Computed values

| Compound | Space group | System | Theory | Remark | Result | observed |
|---|---|---|---|---|---|---|
| brookite (TiO2) | - | +1.5% uniaxial strain along [100] | GGA-PBEsol | - | direction-averaged hole mass m_h (harmonic mean) 1.519 m_0; E_strain 1.395 meV per atom; σ (uniaxial, tension positive) 2.888 GPa | unstrained TiO2 (anatase, I41/amd): hole mass 0.8 m_e (298 K) |
| HfTi3Si2 | Fmm2 | - | PET-OMat-S (machine-learned potential) | - | E_form -0.68 eV per atom | - |
| AgSrTeBr | P4/nmm | on the lattice of SrAgTeCl | PBEsol+D3(BJ) | - | direction-averaged hole mass m_h (harmonic mean) 0.434 m_0 | - |
| Fe9Hf2Sc | R-3m | - | GGA-PBEsol | - | cell length a 4.793 Å; c-axis lattice parameter 23.35 Å; crystal density 9.702 g/cm³; mean nearest-neighbour distance 2.469 Å; d_min(Hf–first shell) 2.748 Å; first-shell Hf bond distance (max.) 3.298 Å | - |
| Rb2CsNbO4 | Aem2 | - | revPBE0 | doubtful: it includes the strain energy of another functional's geometry | energy relative to the I-42m ordering 13.90 meV per atom | - |
| Sc2CF2 | R-3m | - | GW (G₀W₀@r²SCAN) | - | computed E_gap 2.19 eV | - |
| SiO2 | P212121 | +2% biaxial strain in the (010) plane, other dimensions held | HSE06+BSE | - | binding energy E_b of the lowest-energy direct exciton 1.309 eV; n at 589 nm including e–h interaction 1.542 | unstrained SiO2 (amorphous): refractive index 1.458 (fibre core); unstrained SiO2 (α-quartz, P3121): exciton binding energy 0.6 eV (single crystal, approximate, absorption edge minus first exciton peak) |
| MnTl2F5 | P4/mmm | - | SOGGA11 | doubtful: it includes the strain energy of another functional's geometry | E_form -1.92 eV per atom | - |
| AuSe2Br6 | P-1 | - | r²SCAN+D4 | - | density of electronic states g(E) within roughly 0.2 eV on either side of the Fermi level 0.340 states/eV per atom | - |
| Au2Cu3Pd3 | Cmmm | - | MVS | - | density of electronic states g(E) within roughly 0.2 eV on either side of the Fermi level 0.364 states/eV per atom | - |
| SrPtNi4 | P-6m2 | - | GGA-PBEsol | - | cell volume per atom 14.9 A^3/atom | - |
| NiCoCr4B4 | Pmmm | - | OFR2 | - | density of electronic states g(E) within roughly 0.2 eV on either side of the Fermi level 0.674 states/eV per atom | - |
| Mo3VSe3Te5 | P3m1 | - | r²SCAN+rVV10 | - | E_form -0.47 eV per atom | - |
| AlPdNi2 | P4/mmm | - | OFR2 | - | density of electronic states g(E) within roughly 0.2 eV on either side of the Fermi level 0.725 states/eV per atom; average band velocity magnitude at E_F 2.947 10⁵ m/s; spin polarization around the Fermi energy -55.46 %; largest local spin magnetic moment μ_spin 0.357 Bohr magnetons | - |
| Pd4CaO8 | R-3m | -3% biaxial strain in the (0001) plane | LDA | - | cell volume per atom 13.1 A^3/atom | - |
| Ga3Rh4Mg | Cmmm | - | PET-OMAD-S (machine-learned potential) | - | Voigt–Reuss–Hill shear modulus 82.37 GPa; Hill Young's modulus E_H 213.0 GPa; Hill-averaged Poisson ratio 0.293; isotropic aggregate V_P 5.343 km/s; speed of sound (shear waves, polycrystal) 2.890 km/s; θ_D from elastic constants 402.5 K | - |
| TaCs3O4 | Imm2 | - | DD-r²SCANH | - | computed E_gap 6.43 eV | - |
| CdPt3Sr2Sb4 | P-4m2 | - | GGA-PBEsol | - | cell volume per atom 23.8 A^3/atom | - |
| In2HfSiO7 | Cm | +0.8% uniaxial strain along [001] | HSE | - | cell length a 6.573 Å; cell length b 8.810 Å; c-axis lattice parameter 5.260 Å; crystal density 6.097 g/cm³; mean nearest-neighbour distance 1.827 Å; d_min(In–first shell) 2.042 Å | - |
| NiCo3Lu2Si4 | I212121 | - | PET-OMat-S (machine-learned potential) | - | cell volume per atom 14.3 A^3/atom | - |
| ZrU2 | P6/mmm | - | MS1 | - | cell volume per atom 19.6 A^3/atom | - |
| PdPtCo6 | P4/mmm | +3.6% uniaxial strain along [110] | r²SCAN+rVV10 | - | density of electronic states g(E) within roughly 0.2 eV on either side of the Fermi level 0.741 states/eV per atom; spin polarization around the Fermi energy -68.34 %; largest local spin magnetic moment μ_spin 2.050 Bohr magnetons | - |
| C2H6N10S2 | P-1 | -0.5% biaxial strain in the (001) plane | LDA | - | computed lowest direct band-gap energy E_dir 2.332 eV | - |
| Ti5Au | P4/mmm | - | GGA-PBEsol | - | computed E_gap 0.00 eV | - |
| CuAg6 | R-3 | - | PET-MAD-S 1.6 (machine-learned potential) | - | K_0 93 GPa | - |
| Pd7Co2 | P-31m | - | MACE-MPA-0 (machine-learned potential) | - | Voigt–Reuss–Hill shear modulus 60.07 GPa; Hill Young's modulus E_H 160.7 GPa; stiffness matrix element C11 260.0 GPa; stiffness matrix element C12 129.3 GPa; stiffness matrix element C13 100.8 GPa; stiffness matrix element C33 302.3 GPa | - |
| Ga2Ir2Fe2AlZr | P-4m2 | - | PBEsol+DMFT | - | computed E_gap 0.00 eV | - |
| Co5Ga4Al | P4/mmm | - | GGA-PBEsol | - | cell volume per atom 11.4 A^3/atom | - |
| LaSrNaBr6 | P3 | - | r²SCAN | doubtful | direction-averaged hole mass m_h (harmonic mean) 2.142 m_0 | - |
| Ni2CoGe | P4/mmm | - | WC | - | computed E_gap 0.00 eV | - |
| Cd3Zn2Te5 | R3m | - | r²SCAN | - | conduction-band effective mass 0.10 m_0 | - |
| Sc3InAlN5 | R3m | - | MS2 | - | cell volume per atom 11.0 A^3/atom | - |